Computed values

| Crystal | Space group | Case | Functional | Result | experimental value |
|---|---|---|---|---|---|
| chalcopyrite cadmium tin diphosphide | - | Sn-site Ta, 1 in every 8 substituted | HSE06 hybrid DFT | computed maximum bandgap in the neighbourhood of the Fermi energy 0.723 eV; computed gap between the highest occupied and lowest unoccupied levels 0.510 eV; total spin moment per cell 0.999 μ_B; maximum spin magnetic moment on a single atom 0.551 μ_B | undoped CdSnP2 (chalcopyrite, I-42d): band gap 1.17 eV (298 K, direct) |
| YCd₂BiO₆ | #146 | neutral missing Cd atom (site 1 of 2), simulation box of 40 atoms | HSE06 hybrid DFT | computed maximum bandgap in the neighbourhood of the Fermi energy 1.962 eV; computed gap between the highest occupied and lowest unoccupied levels 0.118 eV; total spin moment per cell 2 μ_B; maximum spin magnetic moment on a single atom 0.318 μ_B | - |
| MgMnF₄ | #14 | F-site Br (next to 1 Mg and 2 Mn), 1 in every 24 substituted | HSE06 hybrid DFT | computed maximum bandgap in the neighbourhood of the Fermi energy 5.244 eV; computed gap between the highest occupied and lowest unoccupied levels 5.244 eV; total spin moment per cell 0.000 μ_B; maximum spin magnetic moment on a single atom 4.489 μ_B | - |
| Rb₂SiS₃ | #12 | S-site Se (site 1 of 3), 4.17% Se-doped | HSE06 hybrid DFT | computed maximum bandgap in the neighbourhood of the Fermi energy 3.811 eV; computed gap between the highest occupied and lowest unoccupied levels 3.811 eV | - |